Computed values

PBEsol run on PtPdNi2 (C2/m), -1% uniaxial strain along [100] finished: volume = 12.8 Å³/atom
PBE+D3(BJ) run on WMoSe2Te2 (P-6m2), +1.2% biaxial strain in the (0001) plane finished: volume = 22.2 Å³/atom